- WO2Cl (space group #123), ε_biax = -0.8% in the (001) plane: PET-OMat-S (machine-learned potential) energy difference ΔE with respect to the unstrained lattice 3.654 meV/atom, half-trace of the in-plane stress tensor (compression negative) -3.975 GPa
- CuScO2 (space group #160): SevenNet-l3i5 (machine-learned potential) minimum optical phonon frequency ω_min at the Γ point (imaginary modes negative) 101.7 cm-1
- BaCaSn2O6 (space group Pm): RPBE theoretical E_gap 1.3 eV
- ordered PbTi0.5Hf0.5O3 (space group #38): MACE-MPA-0 (machine-learned potential) V/N 14 Å³/atom